First-principles data

- polar orthorhombic (Pca21) ZrO2 with Sr on 3.12% of the cation sites and Mo on 3.12% of the cation sites, stress-free, one quasi-random Zr30SrMoO64 cell: r2SCAN+rVV10 effective coordination number (ECN) of Sr 6.8, mean bond length at Sr sites 2.389 Å, effective coordination number (ECN) of Zr 6.6, mean bond length at Zr sites 2.144 Å, effective coordination number (ECN) of Mo 5.8, mean bond length at Mo sites 1.953 Å
- perovskite SrZrO3 with 6 Sr replaced by Ba in a supercell of 8 formula units, stress-free P21/m structure, one SQS configuration: r2SCAN+rVV10 (remark: not checked against measurements; its symmetry isn't settled) ECN of Sr 10.5, maximum Sr displacement from the ideal position 0.02 Å, average distance from Zr to its bonded neighbors 2.098 Å, shortest nearest-neighbour bond length at Zr sites 2.081 Å, ECN of Zr 6, maximum Zr displacement from the ideal position 0.02 Å
- HfO2:Sr (Pca2₁, 3.12% cation-site substitution, 1.56% of O sites vacant for charge balance), Hf31SrO63 SQS supercell, one configuration, matched to the polar phase's (001) plane at +1% biaxial strain, own lowest-energy orientation: r2SCAN+rVV10 effective coordination number (ECN) of Sr 6.2, mean bond length at Sr sites 2.440 Å, effective coordination number (ECN) of Hf 6.6, mean bond length at Hf sites 2.131 Å, effective coordination number (ECN) of O 3.3, mean bond length at O sites 2.132 Å
- ZrO2:Sr (Pca2₁, 3.12% cation-site substitution, 1.56% of O sites vacant for charge balance), (111) film, +1% biaxial strain, one Zr31SrO63 SQS: r2SCAN+rVV10 effective coordination number (ECN) of Sr 6.3, mean bond length at Sr sites 2.450 Å, effective coordination number (ECN) of Zr 6.6, mean bond length at Zr sites 2.148 Å, effective coordination number (ECN) of O 3.3, mean bond length at O sites 2.149 Å
- tetragonal (P42/nmc) ZrO2 with Sr on 6.25% of the cation sites and compensating vacancies on 3.12% of the O sites, clamped to the polar phase's (111) plane at 0% biaxial strain, in its own lowest orientation, one quasi-random Zr30Sr2O62 cell: r2SCAN+rVV10 effective coordination number (ECN) of Sr 7.8, mean bond length at Sr sites 2.464 Å, effective coordination number (ECN) of Zr 6.6, mean bond length at Zr sites 2.153 Å, effective coordination number (ECN) of O 3.4, mean bond length at O sites 2.163 Å
- perovskite SrZrO3 with 2 Ba for Sr in 8 formula units, one quasi-random cell, stress-free, space group P21/m: r2SCAN+rVV10 (remark: not checked against measurements) ECN of Sr 8.4, maximum Sr displacement from the ideal position 0.16 Å, average distance from Zr to its bonded neighbors 2.097 Å, shortest nearest-neighbour bond length at Zr sites 2.079 Å, ECN of Zr 6, maximum Zr displacement from the ideal position 0.04 Å
- perovskite SrTiO3 with 6 Sr replaced by Ca in a supercell of 8 formula units, stress-free P42mc structure, one SQS configuration: r2SCAN+rVV10 (remark: not checked against measurements) ECN of Sr 10.2, maximum Sr displacement from the ideal position 0.18 Å, average distance from Ti to its bonded neighbors 1.941 Å, shortest nearest-neighbour bond length at Ti sites 1.841 Å, ECN of Ti 5.7, maximum Ti displacement from the ideal position 0.14 Å
- perovskite SrHfO3 with 2 Ba for Sr in 8 formula units, one quasi-random cell, stress-free, space group P21/m: r2SCAN+rVV10 (remark: not checked against measurements) ECN of Sr 9, maximum Sr displacement from the ideal position 0.13 Å, average distance from Hf to its bonded neighbors 2.078 Å, shortest nearest-neighbour bond length at Hf sites 2.061 Å, ECN of Hf 6, maximum Hf displacement from the ideal position 0.03 Å
- Sr-doped tetragonal (P42/nmc) Hf0.5Zr0.5O2 with Sr on 3.12% of cation sites and compensating vacancies on 1.56% of O sites, Zr16Hf15SrO63 SQS supercell, one configuration, matched to the polar phase's (001) plane at 0% biaxial strain, own lowest-energy orientation: r2SCAN+rVV10 (remark: the tetragonal cell is distorted, and is tetragonal only on average) effective coordination number (ECN) of Sr 7.4, mean bond length at Sr sites 2.513 Å, effective coordination number (ECN) of Hf 6.5, mean bond length at Hf sites 2.127 Å, effective coordination number (ECN) of Zr 6.5, mean bond length at Zr sites 2.142 Å
- (Y, Al) co-substituted perovskite SrTiO3 (2 Y on Sr sites and 2 Al on Ti sites per 8 formula units), one quasirandom arrangement, vanishing stress tensor, sp. gr. P1: r2SCAN+rVV10 (remark: not checked against measurements) ECN of Sr 10.2, maximum Sr displacement from the ideal position 0.14 Å, average distance from Ti to its bonded neighbors 1.946 Å, shortest nearest-neighbour bond length at Ti sites 1.846 Å, ECN of Ti 5.9, maximum Ti displacement from the ideal position 0.09 Å
- (001)-oriented SrTiO3/BaTiO3 perovskite superlattice, 1 and 3 cation planes in turn, stress-free, space group Cm: r2SCAN+rVV10 (remark: not checked against measurements) ECN of Sr 11.7, maximum Sr displacement from the ideal position 0.12 Å, average distance from Ti to its bonded neighbors 1.954 Å, shortest nearest-neighbour bond length at Ti sites 1.843 Å, ECN of Ti 5.4, maximum Ti displacement from the ideal position 0.20 Å
- tetragonal (P42/nmc) HfO2 supercell with 6.25 Sr atoms per 100 cation sites and 3.12 compensating vacancies per 100 O sites, with the dopants filling consecutive cation planes stacked along [001] of the polar phase, Hf30Sr2O62 supercell, zero stress: r2SCAN+rVV10 (remark: the tetragonal cell is distorted, and is tetragonal only on average) effective coordination number (ECN) of Sr 7.6, mean bond length at Sr sites 2.516 Å, effective coordination number (ECN) of Hf 6.6, mean bond length at Hf sites 2.131 Å, effective coordination number (ECN) of O 3.3, mean bond length at O sites 2.136 Å
- perovskite SrTiO3 with 3 Ba for Sr in 4 formula units, lowest arrangement found, (001) film clamped to the lattice of SrMoO3, space group Pm: r2SCAN+rVV10 (remark: not checked against measurements; for one orientation of the dopants) ECN of Sr 11.8, maximum Sr displacement from the ideal position 0.12 Å, average distance from Ti to its bonded neighbors 1.955 Å, shortest nearest-neighbour bond length at Ti sites 1.854 Å, ECN of Ti 5.4, maximum Ti displacement from the ideal position 0.17 Å
- perovskite SrTiO3 with 1 Sr replaced by Ba in a supercell of 4 formula units, (110)-oriented film under +2% biaxial strain, space group Pm: r2SCAN+rVV10 (remark: not checked against measurements; for one orientation of the dopants) ECN of Sr 11.6, maximum Sr displacement from the ideal position 0.15 Å, average distance from Ti to its bonded neighbors 1.950 Å, shortest nearest-neighbour bond length at Ti sites 1.850 Å, ECN of Ti 5.4, maximum Ti displacement from the ideal position 0.19 Å
- Sr-doped anatase TiO2 with 1 Sr on the Ti sublattice and 2 H at interstitial sites per 16 f.u., lowest in energy of the arrangements tried, cell shape and volume relaxed, space group C2: r2SCAN+rVV10 (remark: not checked against measurements) ECN of Sr 6, maximum Sr displacement from the ideal position 0.01 Å, maximum O displacement from the ideal position 0.87 Å, average distance from H to its bonded neighbors 0.970 Å, shortest nearest-neighbour bond length at H sites 0.970 Å, ECN of H 1
- strontium-doped Hf0.5Zr0.5O2, monoclinic P21/c polymorph, 3.12% cation-site substitution, 1.56% of O sites vacant as compensation, relaxed lattice parameters and positions (zero stress), one Zr16Hf15SrO63 SQS, no configurational averaging: r2SCAN+rVV10 effective coordination number (ECN) of Sr 5.7, mean bond length at Sr sites 2.395 Å, effective coordination number (ECN) of Hf 6.6, mean bond length at Hf sites 2.124 Å, effective coordination number (ECN) of Zr 6.6, mean bond length at Zr sites 2.139 Å
- Ruddlesden-Popper phase Sr2TiO4 with 2 Ca substituted for Sr in a cell of 4 formula units, energetically most favorable arrangement found, stress-free monoclinic cell (Cm): r2SCAN+rVV10 (remark: not checked against measurements; its symmetry isn't settled) ECN of Sr 8.5, maximum Sr displacement from the ideal position 0.09 Å, average distance from Ti to its bonded neighbors 1.949 Å, shortest nearest-neighbour bond length at Ti sites 1.929 Å, ECN of Ti 6, maximum Ti displacement from the ideal position 0.07 Å
- Ruddlesden-Popper phase Sr2TiO4 with 4 Ca substituted for Sr in a cell of 4 formula units, space group P-421m, lowest-energy configuration sampled, fully relaxed at zero pressure: r2SCAN+rVV10 (remark: not checked against measurements) ECN of Sr 8.4, maximum Sr displacement from the ideal position 0.01 Å, average distance from Ti to its bonded neighbors 1.946 Å, shortest nearest-neighbour bond length at Ti sites 1.930 Å, ECN of Ti 6, maximum Ti displacement from the ideal position 0.14 Å